Simulation summary

InGaZnO<sub>4</sub> in the amorphous phase, O atom (bonded to 1 In and 3 Zn; 3.96 Å from the defect) at an O vacancy holding two H (charge +2; as one H on metal and a hydroxyl; the missing O was bonded to 3 In and 1 Zn; nearest metals Zn at 1.7 Å, In at 2.2 Å, In at 2.3 Å, In at 2.5 Å and Zn at 3.0 Å) / r2SCAN (remark: not checked against measurements; a learned potential made the glass; without the cell's charged background, about 0.2 eV higher per unit of positive charge; with the core hole its sign may differ) / initial-state O 1s core-level binding energy shift relative to the O average in the defect-free film 0.10 eV / initial-state chemical shift of the O 1s XPS binding energy from the same atom's defect-free value 0.02 eV
non-crystalline SiO<sub>2</sub> with 4.1 surface OH groups per square nanometer, reaction O-[C3H9Si]* + MoF6 → O-MoF5* + [C3H9Si]F at a full inhibitor layer of (dimethylamino)trimethylsilane (bound by SiMe3(NMe2) + H* → SiC3H9* + C2H7N; 2.8 per nm²), supercell area of 1.45 nm² / optB88-vdW//r²SCAN+rVV10 (remark: not checked against measurements; one patch of a glass that a learned potential made; the slab has a lower form) / E<sub>TS</sub> relative to the separated reactants 1.35 eV / E<sub>a</sub> from the adsorbed state 1.80 eV / adsorbed-product state energy with respect to the isolated reactants -0.58 eV / reaction energy to the fully separated products, referenced to the separated reactants -0.07 eV
hydroxylated m-HfO<sub>2</sub>(-111) with 2.3 terminal and 2.3 bridging OH plus 2.3 H<sub>2</sub>O per nm², etch step HF(g) → F (on 1 Hf) + H (on 1 O) (HF splitting its H-F bond, starting over Hf and O), cell area 1.31 nm² / RPBE//r²SCAN+rVV10 (remark: not checked against measurements) / adsorption energy of the reactant in the initial state, negative when bound -0.32 eV / energy change from the separated reactants to the product -0.94 eV / E(lowest product found) − E(separated reactants) for the same dissociation (product bonding may differ from the equation) -0.89 eV
Ru (#194), O<sub>i</sub> diffusion, along the [001] axis of most rapid transport, exposed to H<sub>2</sub>O and H<sub>2</sub> at 1 bar each, treated as a dilute solid solution with no compound precipitation / r²SCAN + harmonic transition-state theory (remark: this method missed its lab check on diffusivities; reaching this path from the most stable site may cost more) / common logarithm of the permeability coefficient in atoms per metre per second at 100 °C -42.3 / common logarithm of the permeability coefficient in atoms per metre per second at 400 °C -14.4 / common logarithm of the permeability coefficient in atoms per metre per second at 800 °C -1.4